Simulation summary

With HSE03+SOC, we obtain for Hf2TiN2 (R-3m) (+2.25% shear strain between [0001] and [1-100]) (remark: doubtful: the average over energy may be far from the value at the Fermi level itself, and can even change the other way) a density of states within about 0.2 eV of the Fermi level of 0.305 states/eV per atom.
With HSEsol, we obtain for Nb3Al5 (Fmm2) a density of states within about 0.2 eV of the Fermi level of 0.511 states/eV per atom.
With HLE17, we obtain for Ca2CdI5Br (Cm) (remark: doubtful) a hole mass (harmonic mean over directions) of 1.085 m_e.
With BLYP, we obtain for Ti2Ga (I4/mmm) a density of states within about 0.2 eV of the Fermi level of 0.685 states/eV per atom and a mean Fermi velocity of 2.992 10⁵ m/s.
With DFT-PBEsol, we obtain for Cd5S3Te2 (I-4m2) an elastic constant C13 of 45.52 GPa, an elastic constant C33 of 59.12 GPa, an elastic constant C44 of 21.29 GPa, a Poisson's ratio (Hill average) of 0.364, a longitudinal speed of sound in a polycrystal of 3.676 km/s and a transverse speed of sound in a polycrystal of 1.701 km/s.
Calculations on Tl2ThSnS4 (P2/m) with PET-MAD-S 1.6 (machine-learned potential) yield a bulk modulus of 40 GPa.
Calculations on CaCd2ZnSe4 (R3m) (at 1 GPa) with DFT-HSE06 yield a change in volume of -2.052 %.
With DFT-PBEsol, we obtain for BaSrTiS4 (P2_1/m) a bulk modulus of 35 GPa.
With DFT-HSE06, we obtain for AlB2-type titanium diboride (P6/mmm) (+2.4% biaxial strain in the (10-10) plane, other dimensions held) a calculated band gap of 0.0 eV. Measurements on unstrained TiB2 (P6/mmm) find a band gap of 0 eV (a metal, no gap).
Calculations on MgMnC2O6 (R-3) (-1% biaxial strain in the (10-10) plane) with DFT-PBEsol yield a calculated band gap of 2.1 eV.
With DFT-HSE06, we obtain for Mg2CdSc6Zn3 (Cmmm) a calculated band gap of 0.0 eV.
With rVV10, we obtain for ReFe4 (I4/mmm) a density of states within about 0.2 eV of the Fermi level of 0.774 states/eV per atom, a spin polarisation near the Fermi level of 1.69 % and a largest spin moment on one atom of 2.433 μB.